Simulation summary

## RP-phase Ba3Ti2O7, stress-free, space group Fmm2, the ideal Ruddlesden-Popper cell's axes a ≤ b, single domain at 0 K and fixed strain
GGA-PBEsol results
remark: the same calculation in r2SCAN+rVV10 missed its lab check; functionals disagree over twofold along one direction; functionals disagree on how polar it is; the cell is polar, so this may be a frozen ferroelectric's response
static permittivity along a: 70.6
static permittivity along b: 70.6
static permittivity along c: 28.7

## bixbyite diindium trioxide (#206), indium vacancy, In site with 6 O ligands, mean bond length 2.19 Å, net spin moment 3 μB when the charge is +2 and 2 μB when it is +1
HSE results
remark: the same atoms are lower as another defect; the spin is unsure; such barriers missed their lab check, and real ones can be far lower
Marcus capture barrier (electron capture at charge +2): 0.28 eV